We ran harmonic transition-state theory on RPBE//rev-vdW-DF2 on the Rh(111) surface reaction step Zn(C₂H₅)(s) + RhCl₃(s) → Zn(C₂H₅)Cl(s) + RhCl₂(s), with (s) denoting an adsorbed surface species (remark: only an estimate, as no saddle converged; a reactant or product has no intact minimum) and found that its log10 of the forward rate coefficient in s⁻¹ per surface site at 200 °C, for unit coverages of the reactants is 11.0, its log10 of the forward rate coefficient in s⁻¹ per surface site at 300 °C, for unit coverages of the reactants is 11.3 and its log10 of the forward rate coefficient in s⁻¹ per surface site at 400 °C, for unit coverages of the reactants is 11.4.
We ran harmonic transition-state theory on rev-vdW-DF2 on C₂H₆* → 2 CH₃* on Al/Ir-terminated IrAl(110) (remark: this method missed its lab check on barriers) and found that its log10 of the forward rate constant in s⁻¹ at 200 °C is -18.3, its log10 of the forward rate constant in s⁻¹ at 300 °C is -13.2, its log10 of the forward rate constant in s⁻¹ at 400 °C is -9.5, its log10 of the reverse reaction rate per site in s⁻¹ at unit coverages and 300 °C is -10.6 and its log₁₀ of the surface reaction probability per collision from the gas phase at 300 °C is -25.2.
When the reaction CNH* → NH* + C* on Si-terminated hexagonal MoSi2(10-11) is calculated with harmonic transition-state theory on RPBE//rev-vdW-DF2, the log10 of the forward rate constant in s⁻¹ at 200 °C is -0.6, the log10 of the forward rate constant in s⁻¹ at 300 °C is 1.9, the log10 of the forward rate constant in s⁻¹ at 400 °C is 3.6 and the log10 of the reverse reaction rate per site in s⁻¹ at unit coverages and 300 °C is -4.1.
We ran harmonic transition-state theory on RPBE//rev-vdW-DF2 on the reaction SiCl3OCH(CH3)2* → SiCl2OCH(CH3)2* + Cl* on Si-terminated C54-TiSi2(111) (remark: the reactant is unbound in this method, so this means little) and found that its log10 of the forward rate constant in s⁻¹ at 200 °C is 2.3, its log10 of the forward rate constant in s⁻¹ at 300 °C is 4.1 and its log10 of the forward rate constant in s⁻¹ at 400 °C is 5.4.
We ran harmonic transition-state theory on optB88-vdW//rev-vdW-DF2 on the reaction Ta(NH)I5* + H* → Ta(NH)I4* + HI* on N-terminated ε-TaN(10-11) (remark: the same calculation in rev-vdW-DF2 missed its lab check on barriers; a pose with a barely broken bond is lower; the barrier may be far too high, as the path may not begin at the reactant's lowest pose; probably too high; only an estimate, as no saddle converged) and found that its log10 of the forward rate coefficient in s⁻¹ per surface site at 200 °C, for unit coverages of the reactants is -8.0, its log10 of the forward rate coefficient in s⁻¹ per surface site at 300 °C, for unit coverages of the reactants is -3.9 and its log10 of the forward rate coefficient in s⁻¹ per surface site at 400 °C, for unit coverages of the reactants is -1.1.
We ran harmonic transition-state theory on optB88-vdW//rev-vdW-DF2 on the Mo(111) surface reaction step MoO₂Br₂(s) + BH₂(s) → MoO₂Br(s) + BH₂Br(s), with (s) denoting an adsorbed surface species (remark: the same calculation in rev-vdW-DF2 missed its lab check on barriers; only an estimate, as no saddle converged; a reactant or product has no intact minimum) and found that its log10 of the forward rate coefficient in s⁻¹ per surface site at 200 °C, for unit coverages of the reactants is -3.8, its log10 of the forward rate coefficient in s⁻¹ per surface site at 300 °C, for unit coverages of the reactants is -0.9 and its log10 of the forward rate coefficient in s⁻¹ per surface site at 400 °C, for unit coverages of the reactants is 1.1.
We ran harmonic transition-state theory on rev-vdW-DF2 on the reaction Co(cyclo[CCHCHCHCH])(Cp)* → Co(Cp)* + cyclo[CCHCHCHCH]* on Co/Si-terminated CoSi(100) (remark: this method missed its lab check on barriers) and found that its log10 of the forward rate constant in s⁻¹ at 200 °C is 4.2, its log10 of the forward rate constant in s⁻¹ at 300 °C is 5.8, its log10 of the forward rate constant in s⁻¹ at 400 °C is 6.9 and its log10 of the reverse reaction rate per site in s⁻¹ at unit coverages and 300 °C is 2.9.
We ran harmonic transition-state theory on RPBE//rev-vdW-DF2 on the Langmuir–Hinshelwood step AlF(a) + H(a) → Al(a) + HF(a) on the Al-terminated (110) face of Al₃Ti (remark: a lower path, on which other bonds change too, may exist) and found that its log10 of the forward rate coefficient in s⁻¹ per surface site at 200 °C, for unit coverages of the reactants is -7.7, its log10 of the forward rate coefficient in s⁻¹ per surface site at 300 °C, for unit coverages of the reactants is -4.1, its log10 of the forward rate coefficient in s⁻¹ per surface site at 400 °C, for unit coverages of the reactants is -1.5 and its log10 of the reverse reaction rate per site in s⁻¹ at unit coverages and 300 °C is 7.6.
We ran harmonic transition-state theory on r2SCAN+rVV10//rev-vdW-DF2 on CH₃CH(CH₃)O_ad → CH₃CHCH₃_ad + O_ad on Al-terminated γ-TiAl (110) (remark: the same calculation in rev-vdW-DF2 missed its lab check on barriers; the slab's lower magnetic state isn't used) and found that its log10 of the forward rate constant in s⁻¹ at 200 °C is 3.7, its log10 of the forward rate constant in s⁻¹ at 300 °C is 5.5, its log10 of the forward rate constant in s⁻¹ at 400 °C is 6.7 and its log10 of the reverse reaction rate per site in s⁻¹ at unit coverages and 300 °C is -2.5.
When cleavage of hydrogen from surface-bound CH₃OH, with CH₃O and H both staying adsorbed, on Al₃Ta(110) terminated by aluminum is calculated with harmonic transition-state theory on rev-vdW-DF2 (remark: this method missed its lab check on barriers), the log10 of the forward rate constant in s⁻¹ at 200 °C is 9.5, the log10 of the forward rate constant in s⁻¹ at 300 °C is 10.1, the log10 of the forward rate constant in s⁻¹ at 400 °C is 10.5, the log10 of the reverse reaction rate per site in s⁻¹ at unit coverages and 300 °C is 2.1 and the log₁₀ of the surface reaction probability per collision from the gas phase at 300 °C is -0.3.
When IrH(PF₃)₄(ad) + H(ad) → Ir(PF₃)₄(ad) + H₂(ad) on IrSi(011) (Si termination, b < a < c) is calculated with harmonic transition-state theory on optB88-vdW//rev-vdW-DF2 (remark: the same calculation in rev-vdW-DF2 missed its lab check on barriers), the log10 of the forward rate coefficient in s⁻¹ per surface site at 200 °C, for unit coverages of the reactants is 3.0, the log10 of the forward rate coefficient in s⁻¹ per surface site at 300 °C, for unit coverages of the reactants is 4.7, the log10 of the forward rate coefficient in s⁻¹ per surface site at 400 °C, for unit coverages of the reactants is 6.0 and the log10 of the reverse reaction rate per site in s⁻¹ at unit coverages and 300 °C is 3.6.
When the CH₃CH₂OH* + Cl* → CH₃CH₂O* + HCl* step on the (110) surface of W is calculated with harmonic transition-state theory on RPBE//rev-vdW-DF2 (remark: a lower path, on which other bonds change too, may exist), the log10 of the forward rate coefficient in s⁻¹ per surface site at 200 °C, for unit coverages of the reactants is 2.1, the log10 of the forward rate coefficient in s⁻¹ per surface site at 300 °C, for unit coverages of the reactants is 4.2, the log10 of the forward rate coefficient in s⁻¹ per surface site at 400 °C, for unit coverages of the reactants is 5.7 and the log10 of the reverse reaction rate per site in s⁻¹ at unit coverages and 300 °C is 10.6.
We ran harmonic transition-state theory on rev-vdW-DF2 on the reaction Mo(Cp)* → Mo* + (Cp)* on Si-terminated Mo3Si(110) (remark: this method missed its lab check on barriers) and found that its log10 of the forward rate constant in s⁻¹ at 200 °C is -13.6, its log10 of the forward rate constant in s⁻¹ at 300 °C is -8.9, its log10 of the forward rate constant in s⁻¹ at 400 °C is -5.6 and its log10 of the reverse reaction rate per site in s⁻¹ at unit coverages and 300 °C is 9.5.
When the reaction Ir(CH2CHCH2)3* → Ir(CH2CHCH2)2* + CH2CHCH2* on Ir(211) is calculated with harmonic transition-state theory on RPBE//rev-vdW-DF2, the log10 of the forward rate constant in s⁻¹ at 200 °C is 11.5, the log10 of the forward rate constant in s⁻¹ at 300 °C is 11.8, the log10 of the forward rate constant in s⁻¹ at 400 °C is 12.0, the log10 of the reverse reaction rate per site in s⁻¹ at unit coverages and 300 °C is -4.5 and the log₁₀ of the surface reaction probability per collision from the gas phase at 300 °C is 0.0.
When CH₂NH* → CH₂* + NH* on Al/Ni-terminated NiAl(110) is calculated with harmonic transition-state theory on r2SCAN+rVV10//rev-vdW-DF2 (remark: the same calculation in rev-vdW-DF2 missed its lab check on barriers), the log10 of the forward rate constant in s⁻¹ at 200 °C is 4.0, the log10 of the forward rate constant in s⁻¹ at 300 °C is 5.7, the log10 of the forward rate constant in s⁻¹ at 400 °C is 6.9, the log10 of the reverse reaction rate per site in s⁻¹ at unit coverages and 300 °C is 2.4 and the log₁₀ of the surface reaction probability per collision from the gas phase at 300 °C is -0.7.
We ran harmonic transition-state theory on RPBE//rev-vdW-DF2 on SiI₃OC(CH₃)(CHC(CH₃)(O))(a) → SiI₂OC(CH₃)(CHC(CH₃)(O))(a) + I(a) on CoSi₂ (111) with Si termination (remark: a lower, chelated state may have been missed; the reactant is unbound in this method, so this means little) and found that its log10 of the forward rate constant in s⁻¹ at 200 °C is 6.7, its log10 of the forward rate constant in s⁻¹ at 300 °C is 7.8 and its log10 of the forward rate constant in s⁻¹ at 400 °C is 8.6.
We ran harmonic transition-state theory on RPBE//rev-vdW-DF2 on the reaction SiClI2* → SiClI* + I* on Si-terminated PtSi(011) (axes b < a < c) (remark: a bond is so stretched that an adsorbate may be little more than its pieces; further bonds break past the saddle) and found that its log10 of the forward rate constant in s⁻¹ at 200 °C is 11.6, its log10 of the forward rate constant in s⁻¹ at 300 °C is 11.8 and its log10 of the forward rate constant in s⁻¹ at 400 °C is 11.9.
When cyclo[C(CH₂)CHCHCHCH]* + O* → cyclo[C(CH)CHCHCHCH]* + OH* on Ru(0001) is calculated with harmonic transition-state theory on optB88-vdW//rev-vdW-DF2 (remark: the same calculation in rev-vdW-DF2 missed its lab check on barriers), the log10 of the forward rate coefficient in s⁻¹ per surface site at 200 °C, for unit coverages of the reactants is -5.4, the log10 of the forward rate coefficient in s⁻¹ per surface site at 300 °C, for unit coverages of the reactants is -2.1, the log10 of the forward rate coefficient in s⁻¹ per surface site at 400 °C, for unit coverages of the reactants is 0.2 and the log10 of the reverse reaction rate per site in s⁻¹ at unit coverages and 300 °C is 5.7.
We ran harmonic transition-state theory on rev-vdW-DF2 on the reaction CoCl2* + Si(CH3)3* → CoCl* + SiCl(CH3)3* on Co(0001) (remark: this method missed its lab check on barriers; the saddle is only one stage's, and another may be higher; DFT didn't follow the whole path) and found that its log10 of the forward rate coefficient in s⁻¹ per surface site at 200 °C, for unit coverages of the reactants is -3.8, its log10 of the forward rate coefficient in s⁻¹ per surface site at 300 °C, for unit coverages of the reactants is -1.0, its log10 of the forward rate coefficient in s⁻¹ per surface site at 400 °C, for unit coverages of the reactants is 0.9 and its log10 of the reverse reaction rate per site in s⁻¹ at unit coverages and 300 °C is 6.0.
When cleavage of hydrogen from surface-bound SiHI₂, with SiI₂ and H both staying adsorbed, on NbSi₂(10-12) terminated by silicon is calculated with harmonic transition-state theory on rev-vdW-DF2 (remark: this method missed its lab check on barriers), the log10 of the forward rate constant in s⁻¹ at 200 °C is 11.0, the log10 of the forward rate constant in s⁻¹ at 300 °C is 11.3 and the log10 of the forward rate constant in s⁻¹ at 400 °C is 11.6.
When Al/Rh-terminated RhAl(110): AlH(N(CH₃)₃)* -> AlH* + N(CH₃)₃* is calculated with harmonic transition-state theory on rev-vdW-DF2 (remark: this method missed its lab check on barriers; further bonds break past the saddle), the log10 of the forward rate constant in s⁻¹ at 200 °C is 2.3, the log10 of the forward rate constant in s⁻¹ at 300 °C is 4.4, the log10 of the forward rate constant in s⁻¹ at 400 °C is 5.9 and the log10 of the reverse reaction rate per site in s⁻¹ at unit coverages and 300 °C is 6.6.
We ran harmonic transition-state theory on optB88-vdW//rev-vdW-DF2 on CHNH* → CNH* + H* on N/Ti-terminated TiN(100) (remark: the same calculation in rev-vdW-DF2 missed its lab check on barriers) and found that its log10 of the forward rate constant in s⁻¹ at 200 °C is -1.7, its log10 of the forward rate constant in s⁻¹ at 300 °C is 0.8, its log10 of the forward rate constant in s⁻¹ at 400 °C is 2.6 and its log10 of the reverse reaction rate per site in s⁻¹ at unit coverages and 300 °C is 10.8.
When the reaction C2H5* → CH3CH* + H* on Al/Sc-terminated Al3Sc(111) is calculated with harmonic transition-state theory on rev-vdW-DF2 (remark: this method missed its lab check on barriers), the log10 of the forward rate constant in s⁻¹ at 200 °C is 4.8, the log10 of the forward rate constant in s⁻¹ at 300 °C is 6.2, the log10 of the forward rate constant in s⁻¹ at 400 °C is 7.3 and the log10 of the reverse reaction rate per site in s⁻¹ at unit coverages and 300 °C is 2.4.
We ran harmonic transition-state theory on rev-vdW-DF2 on the reaction Al(EtCp)I* → AlI* + (EtCp)* on Al/Co-terminated CoAl(110) (remark: this method missed its lab check on barriers) and found that its log10 of the forward rate constant in s⁻¹ at 200 °C is 7.5, its log10 of the forward rate constant in s⁻¹ at 300 °C is 8.4, its log10 of the forward rate constant in s⁻¹ at 400 °C is 9.1 and its log10 of the reverse reaction rate per site in s⁻¹ at unit coverages and 300 °C is 8.4.
When the reaction Mo((CH3)3CN)2(N(CH3)2)2(NH2)* → Mo((CH3)3CN)2(N(CH3)2)2(NH)* + H* on Mo/N-terminated β-Mo2N(001) is calculated with harmonic transition-state theory on optB88-vdW//rev-vdW-DF2 (remark: the same calculation in rev-vdW-DF2 missed its lab check on barriers), the log10 of the forward rate constant in s⁻¹ at 200 °C is 2.2, the log10 of the forward rate constant in s⁻¹ at 300 °C is 4.3, the log10 of the forward rate constant in s⁻¹ at 400 °C is 5.8 and the log10 of the reverse reaction rate per site in s⁻¹ at unit coverages and 300 °C is 1.8.
When the reaction SiClOCH3* → CH3O* + SiCl* on Si-terminated TaSi2(10-12) is calculated with harmonic transition-state theory on RPBE//rev-vdW-DF2, the log10 of the forward rate constant in s⁻¹ at 200 °C is 12.9, the log10 of the forward rate constant in s⁻¹ at 300 °C is 12.9, the log10 of the forward rate constant in s⁻¹ at 400 °C is 12.9 and the log10 of the reverse reaction rate per site in s⁻¹ at unit coverages and 300 °C is 8.1.
We ran harmonic transition-state theory on RPBE//rev-vdW-DF2 on the reaction AlH3(N(CH3)3)* → AlH2(N(CH3)3)* + H* on Al-terminated RuAl(100) precovered with 22.3 Ru per nm² (in-plane cell area 1.07 nm²) (remark: a bond is so stretched that an adsorbate may be little more than its pieces; the program warned about an electronic state; a pose with a barely broken bond is lower; an adsorbed state may be short-lived; it may split as it lands; the layer is metastable; may be too fast, as any rise to the separated fragments isn't counted) and found that its log10 of the forward rate constant in s⁻¹ at 200 °C is 11.6, its log10 of the forward rate constant in s⁻¹ at 300 °C is 11.9 and its log10 of the forward rate constant in s⁻¹ at 400 °C is 12.1.
When SiICH₃* dissociation into CH₃* + SiI* on the silicon-terminated (210) surface of TiSi (b < c < a setting) is calculated with harmonic transition-state theory on r2SCAN+rVV10//rev-vdW-DF2 (remark: the same calculation in rev-vdW-DF2 missed its lab check on barriers), the log10 of the forward rate constant in s⁻¹ at 200 °C is -1.0, the log10 of the forward rate constant in s⁻¹ at 300 °C is 1.5, the log10 of the forward rate constant in s⁻¹ at 400 °C is 3.2 and the log10 of the reverse reaction rate per site in s⁻¹ at unit coverages and 300 °C is 8.2.